DFT results

Q: What does r2SCAN meta-GGA give for neutral N at an interstitial site (Nᵢ) in Fe₂Nb₂Y (space group I4/mmm) (25-atom supercell)?
A: The density of states within about 0.4 eV of the Fermi energy is 0.705 states/eV per atom.